Simulation summary

compound, symmetry, method, remark, formation energy [eV/atom], experimental value
Eu2OTe, "R-3m, no. 166", MACE-MPA-0 (machine-learned potential), -, -2.07, -
B5AlN6, "R3, no. 146", PBE, -, -1.05, -
InGaNAs, "P3m1, no. 156", LDA, -, 0.08, -
BaGd2PbO5, "P4/mbm, no. 127", PBE+U, -, -2.81, -
Ga6Al2N7P, Cm, PET-OMat-S (machine-learned potential), -, -0.61, -
HfMoCN, "P3m1, no. 156", PBE, -, -0.70, -
SrCaNbTiO6, "F-43m, no. 216", PBE, -, -2.96, -
Sc3SbTe6, "R3m, no. 160", PET-MAD-S 1.6 (machine-learned potential), doubtful: it includes the strain energy of another functional's geometry, -1.07, -
KBa4Sb3O, "I4/mcm, no. 140", PBE, -, -1.35, -
LiAsI4, "C2/m, no. 12", PBEsol+D3, -, -1.01, -
AuAlCl4, C2/m, LDA, doubtful: it includes the strain energy of another functional's geometry, -1.07, -
BaPb, Cmcm, PET-OMat-S (machine-learned potential), -, -0.59, formation enthalpy -150 kJ/mol
CsCu4As3, "P4/mmm, no. 123", SCAN, doubtful: it includes the strain energy of another functional's geometry, -0.16, -
In2GaN2As, "Imm2, no. 44", PBEsol, -, 0.01, -
ordered CaHf0.5Zr0.5O3, "P4/mmm, no. 123", SevenNet-l3i5+D3(BJ) (machine-learned potential), -, -3.23, -
CrZrHfN3, I4mm, SCAN, -, -1.61, -